Computed values

At the DFT (r2SCAN) level, an O atom (bonded to 1 In, 1 Ga and 2 Zn; 3.01 Å from the defect) at an O vacancy holding one H (charge +1; as H on metal; the missing O was bonded to 1 In, 1 Ga and 1 Zn; nearest metals In at 1.9 Å, Ga at 2.3 Å, Zn at 2.4 Å, In at 2.8 Å and In at 3.4 Å) in amorphous InGaZnO4 (a-InGaZnO4) (remark: such values missed their lab check; a learned potential made the glass) shows a C_Q(¹⁷O) of -1.51 MHz and an electric field gradient asymmetry parameter of 0.34.